r2SCAN run on 4H-SiC (P63mc), F on C's site next to Si on C's site, 4H polytype, charge +3, C1 symmetry, atom: the defect's F, with 2 Si as neighbours (remark: the structure may be metastable in r2SCAN) finished: largest eigenvalue of the on-site force-constant matrix (all other atoms held fixed) = 9.11 eV/Å², on-site IFC (intermediate axis, other atoms fixed) = 4.90 eV/Å², minimum principal value of the onsite force-constant tensor Φii (all other atoms clamped) = 3.70 eV/Å²
transition-state theory on r²SCAN+rVV10 run on pristine Ru(0001), reaction Ru(tmm)(CO)3 → C7H5O3Ru* + H* (by C-H scission; Ru(tmm)(CO)3 = tricarbonyl(trimethylenemethane)ruthenium) at a full inhibitor layer of thiophene (bound by thiophene → C4H4S*; 2.5 per nm²), less one molecule per cell,, 1.57 nm² slab cell, gas phase at 10 Pa (remark: not checked against measurements; from a constrained structure, not a true saddle; the rate leaves out the wait in a deeper state, so may be far too fast; the top may be a constrained point on the way into the layer; with estimated vibrations) finished: Ea(from adsorbed state, 250 °C) in the Arrhenius rate law = 0.16 eV, lg(A/s⁻¹) for the forward reaction of the adsorbed reactant, T = 250 °C = 12.8, log10 k_fwd (k_fwd in s⁻¹, adsorbed reactant) at 250 °C = 11.3, log10 kr (reverse reaction, kr in s⁻¹) at 250 °C = -3.5, log10 of the reactive sticking coefficient at 250 °C = -0.1
r²SCAN-D4//ωB97X-D3(BJ) run on the gas-phase dissociative electron attachment e⁻ + Zr(OiPr) → Zr + OiPr⁻ (remark: not checked against measurements; an atom's spin-orbit lowering may be too small) finished: thermodynamic energy threshold E_thr at 0 K = 3.13 eV
PBEsol (partly with r²SCAN force constants) + T-matrix and Boltzmann transport run on alpha-gallium(III) oxide (R-3c), Zr dopant on a Ga site, +1 charge state, 1 × 10²⁰ defects per cm³, excluding scattering by free carriers, isotropic average (remark: the same calculation in r2SCAN missed its lab check on dopants that give free carriers) finished: κL (300 K, defect mass perturbation only) = 15.1 W/mK
ωB97M-V//r²SCAN+rVV10 run on YF3(010) surface, reaction Y* + F* + C2H6(g) → Y(C2H5)* + HF(g) at a top Y atom (originally bonded to 8 F), 1.66 nm² surface cell (remark: not checked against measurements) finished: reaction energy of the ligand's uptake = 2.88 eV
rev-vdW-DF2 run on adsorbed NbI5 + adsorbed H → adsorbed NbI4 + adsorbed HI on Si-terminated NbSi2(10-12) (remark: this method puts whole depositions too far uphill; the surface itself rearranges) finished: reaction energy E_rxn, non-interacting separate adsorbates = 0.33 eV
HSE06 on r²SCAN geometries run on amorphous In-Ga-Zn-O (In:Ga:Zn = 5:1:3), O atom (bonded to 3 In and 1 Zn at 2.00 to 2.16 Å), no defects, quench #1 (remark: such values missed their lab check; a learned potential made the glass) finished: NQCC C_Q for ¹⁷O = -1.47 MHz
r²SCAN+rVV10 run on hydroxylated wurtzite ZnO(0001), with 5.6 bridging OH per nm², after adsorbing 7.4 HCl per nm², 1.08 nm² cell (remark: a rebuilt layer, which a real surface needn't reach; the polar slab has an unscreened field) finished: mean Bader charge of lifted surface O bonded to 1 H from the added atoms, before modification = -1.27 e, mean net Bader charge after modification, lifted surface O atoms bonded to 1 added H atoms = -1.25 e, average length of the intact O–Zn back bonds before surface modification (lifted surface O bonded to 1 added H) = 2.000 Å, average length of the intact O–Zn back bonds after surface modification (lifted surface O bonded to 1 added H) = 1.929 Å
ωB97M-V//ωB97X-D3(BJ) run on gaseous Mo(NH2NH)Cl3 finished: ground-state spin multiplicity = 3
r2SCAN run on Ir (iridium) (Fm-3m), stretched along [100] with all other stress components relaxed to a constant 4 GPa hydrostatic pressure, stress and strain in excess of their hydrostatic values (remark: past the first instability in r2SCAN) finished: transverse strain perpendicular to the loading direction and to [010] at 27.5% tensile strain = -5.6 %, transverse strain perpendicular to the loading direction and to [010] at 30% tensile strain = -5.9 %, transverse strain perpendicular to the loading direction and to [010] at 32.5% tensile strain = -6.3 %
LAK ΔSCF on r²SCAN geometries run on amorphous In-Ga-Zn-O (In:Ga:Zn = 4:2:3), In atom (neighbours O at 2.10, 2.13, 2.21, 2.21, 2.23 and 2.36 Å; nearest metal Zn at 2.98 Å), no defects, quench #4 (remark: not checked against measurements; a learned potential made the glass) finished: ΔBE(In 3d) relative to the In mean in the defect-free film = 0.02 eV
r²SCAN+rVV10 run on single Ru adatom on α-cristobalite SiO2(101) with 4.9 Si-H per nm², reacted surface configurations included (remark: this method missed its lab check; it reacts with the surface, and a lower structure may well be missing) finished: energy released on adsorbing a free atom from vacuum (positive if exothermic) = 2.13 eV
harmonic transition-state theory on RPBE//rev-vdW-DF2 run on surface reaction Al(CH3)3Cl(ads) + NiCl(ads) → Al(CH3)2Cl(ads) + Ni(CH3)Cl(ads) on Al/Ni-terminated NiAl(110) (remark: the path may rise further; only an estimate, as no saddle converged) finished: log₁₀(k1/s⁻¹), forward step, per site with θ = 1 for each adsorbed reactant, T = 200 °C = 8.0, log₁₀(k1/s⁻¹), forward step, per site with θ = 1 for each adsorbed reactant, T = 300 °C = 8.9, log₁₀(k1/s⁻¹), forward step, per site with θ = 1 for each adsorbed reactant, T = 400 °C = 9.6, log10 of the backward rate constant in site⁻¹ s⁻¹ at 300 °C and unit coverages = 2.8
rev-vdW-DF2 run on bare monoclinic HfO2(-111) substrate, ordered monolayer of the thiol C12H26S (R-SH → RS* + H*, R = dodecyl, H* on a surface anion), 4.58 molecules per square nanometre, with 2 in the computational cell (remark: not checked against measurements; protons moved, so the layer isn't quite the equation's product) finished: SAM formation energy per molecule vs the unfunctionalized surface and gas-phase precursor (negative if exothermic) = -2.07 eV, grafting energy per unit area from the vapour onto the ungrafted surface (negative = favourable) = -9.5 eV/nm²
PBEsol ΔSCF on r²SCAN+rVV10 geometries run on OH-terminated Si(111) (one OH per surface Si atom), Hf atom (in Cl3Hf; bonded to 3 Cl, and to 3 O of the surface) of the adsorbed product of the step O-H* + HfCl4 → O-HfCl3* + HCl, surface coverage 0.87 nm⁻² (remark: not checked against measurements; an idealized termination; the product may have lower forms; less sure, as electrons probably drifted into a level that the hole pulls down; less sure for a transition metal in a compound) finished: Hf 4f7/2 binding energy shift relative to Hf bonded to 4 Cl in gas-phase HfCl4 = -2.95 eV
PBEsol + transition-state theory with r²SCAN vibrations run on Al vacancy on the Al-terminated (101) surface of D0_22 Al3V, non-reconstructed surface, lowest-γ termination (remark: the same calculation in r2SCAN missed its lab check on pure metals' adatoms; a lower form of the defect may exist; this ideal face wouldn't be stable in equilibrium) finished: log10 of the single-defect diffusivity transverse to [010] in cm² s⁻¹ at 300 °C = -9.5, log10 of the mass-transfer surface diffusivity δs·Ds in cm^3/s across [010] at 100 °C, stoichiometric composition = -27.1, log10 of the mass-transfer surface diffusivity δs·Ds in cm^3/s across [010] at 300 °C, stoichiometric composition = -20.9, log10 of the mass-transfer surface diffusivity δs·Ds in cm^3/s across [010] at 400 °C, stoichiometric composition = -19.1
r2SCAN run on InGaZnO4 with an amorphous structure, In atom (bonded to 6 O; to 5 O without the defect; 3.87 Å from the defect) at an O vacancy (charge +2; the missing O was bonded to 1 In, 2 Ga and 1 Zn; nearest metals In at 2.3 Å, Zn at 2.3 Å, Ga at 2.4 Å, Ga at 2.7 Å and Ga at 2.9 Å) (remark: not checked against measurements; a learned potential made the glass; includes a lasting rearrangement of the glass; without the cell's charged background, about 0.2 eV higher per unit of positive charge; with the core hole its sign may differ) finished: In 1s binding energy shift in the initial-state approximation, relative to the In mean in the pristine film = -0.45 eV, change in the atom's initial-state In 1s binding energy on introducing the defect = -0.06 eV
RPBE run on interstitial F at the coincidence interface of C54 TiSi2(001) with Ta-terminated WC-type TaN(0001), 1 solute per 1.38 nm², 7:19 surface-cell coincidence, twist 4.2°, TaN strain -1.2% and -1.8%, axes set so that a < b < c (remark: not checked against measurements; an idealized interface, with no sites tried inside the TaN) finished: segregation energy at the most stable site, relative to an interstitial site in bulk TiSi2 (negative = favourable) = -2.61 eV
B2GP-PLYP-D3(BJ)//ωB97X-D3(BJ) run on gaseous TiCl3(NEt2), name: trichloro(diethylamido)titanium (remark: not checked against measurements; the ion is at best metastable) finished: adiabatic ionisation energy = 8.60 eV
r2SCAN run on fcc Cu(111) / ≈20 Å melt-quenched a-TaN / fcc Cu(111), mean of 3 small samples, listed from the bottom up, close-packed rows parallel, the two leads aligned (remark: this method missed its lab check; a learned potential made the glass) finished: minimum rigid work of separation over all cuts = 2.67 J/m², relaxed work of separation at the weakest unrelaxed cut = 1.86 J/m²
r²SCAN + a wind-force scattering model run on YAl3 (P63/mmc), exchange of a host Al atom with a neighboring Al vacancy, jump distance 3.56 Å, fractional displacement (0.57, 0.57, 0) (remark: this method missed its lab check; its sign is often wrong in transition metals) finished: electromigration wind-force coefficient K, Z*_wind × ρ, with j parallel to the jump vector (negative = force in the direction of electron flow) = -195 uOhm cm
r²SCAN on r²SCAN+rVV10 geometries run on H in place of O at the 180° domain wall on (010) in polar orthorhombic (Pca21) Hf0.5Zr0.5O2, with the tetragonal pattern reversed and the polar layers in register, which is locally Pbca, cations ordered in planes that alternate along c, charge +1, defect at (0.25, 0.25, 0.25) of the non-polar parent's cell, 4-fold O site, one defect per 53 Å² of wall, wall moving with oxygen crossing the cation plane (remark: not checked against measurements; uncorrected for its images' field, which can attract the wall) finished: easier-direction activation barrier for a domain-wall step across the defect = 0.942 eV, migration barrier for the domain-wall step through the defect, harder direction = 0.968 eV, overall energy barrier for the domain wall to pass the defect, easier direction = 0.991 eV, maximum cumulative energy rise as the domain wall passes the defect, harder direction = 0.997 eV
ωB97M-V//ωB97X-D3(BJ) run on electron-induced breakup of a free MoH2Cl molecule into structurally rearranged MoH2⁺, a neutral chlorine atom and 2 outgoing electrons (remark: not checked against measurements) finished: thermodynamic energy threshold E_thr at 0 K = 10.97 eV
r2SCAN run on BaSi (barium monosilicide) (Cmcm), structure optimized with r2SCAN, axes chosen so that b > a > c finished: a-axis ρ₀λ figure of merit in the constant-mean-free-path approximation = 102 ×10⁻¹⁶ Ω m², b-axis ρ₀λ figure of merit in the constant-mean-free-path approximation = 147 ×10⁻¹⁶ Ω m², ρ₀λ product along c (constant mean free path approximation) = 41.0 ×10⁻¹⁶ Ω m², ratio λ/⟨σ⟩ of mean free path to direction-averaged conductivity (constant λ) = 73.1 ×10⁻¹⁶ Ω m²